Na$_{3}$RuO$_{4}$ (space group #12)
functional: r²SCAN
effective mass of electrons: 23.00 m_e

Na$_{2}$PdP (space group #63)
functional: r²SCAN
plasma energy: 2.67 eV
rms band velocity at the Fermi level: 3.24 ×10⁵ m/s
figure of merit ρ$_{0λ}$: 25.6 ×10⁻¹⁶ Ω m²
ħω_p,min: 1.19 eV
highest plasma frequency ω$_{p}$ in any direction: 3.64 eV
ρ × λ (best axis): 15.7 ×10⁻¹⁶ Ω m²

Sr3(SH)4S (space group P-3m1)
functional: r²SCAN with spin–orbit coupling
valence-band spin splitting Δ$_{v}$: 0.00 meV
spin-splitting parameter α of the valence band: 0.00 eV Å
energy separation of the spin-split conduction bands: 0.00 meV
conduction-band spin-splitting constant α: 0.00 eV Å

Ti$_{2}$TaPt (space group #131)
functional: r²SCAN
⟨q$_{Bader}$⟩(Ti): 1.03 e
⟨q$_{Bader}$⟩(Ta): 0.49 e
⟨q$_{Bader}$⟩(Pt): -2.55 e

Y$_{6}$AlS$_{5}$ (space group #12)
functional: r²SCAN
D(E$_{F}$): 0.34 per eV per atom

NbMoCo (space group #70)
functional: r²SCAN
real part of the dielectric constant at a wavelength of 633 nm: 0.27
ε″(633 nm): 35

C6H18AsCl2NSi2 (space group P-1)
functional: r²SCAN+rVV10
effective mass of electrons: 3.70 m_e

BaSr3Mo4O12 (space group P4/nmm)
functional: r²SCAN+U
density-of-states mass of conduction electrons: 4.7 m_e
conduction band effective density of states N$_{c}$ at 300 K: 2.5e+20 cm^-3
ΔE to next CB (same spin): 0.00 eV
absolute energy difference between the majority- and minority-spin conduction band edges: 0.07 eV
effective mass (holes): 1.5 m_e
hole density-of-states effective mass: 2.7 m_e